Calculated properties

Formula, Symmetry, Method, Remark, E_form [eV per atom]
Ga4AlP2Bi3, R3m, optB86b-vdW, doubtful: it includes the strain energy of another functional's geometry, 0.0
Mg2Be2STe3, "Pmm2, No. 25", DFT-PBEsol, -, -0.6
Nb4Au intermetallic, "C2/m, No. 12", MACE-MPA-0 (machine-learned potential), -, 0.0
In4AlAs5, I-4m2, DFT-PBEsol, -, -0.2
Rb2AuCl (rubidium gold chloride), "P4/mmm, No. 123", DFT-PBEsol, -, -1.0
Cd8Se3Te5, P3m1, PET-OMAD-S (machine-learned potential), -, -0.4
ZrPtIn intermetallic, "F-43m, No. 216", DFT-HSE06, doubtful: it includes the strain energy of another functional's geometry, -0.9
Ni2CuAuSn8, I4/mmm, DFT-PBEsol, -, -0.1
Al3BP4, "Pmm2, No. 25", BEEF-vdW, doubtful: it includes the strain energy of another functional's geometry, -0.4
CaAg4P2 (calcium silver phosphide), "Cmmm, No. 65", r2SCAN+D3(BJ)-ATM, -, -0.4
TiVGe (titanium vanadium germanide), "I4/mmm, No. 139", TPSS, doubtful: it includes the strain energy of another functional's geometry, -0.6
Zn3SnSe3Te, "R3m, No. 160", PET-MAD-S 1.6 (machine-learned potential), -, -0.6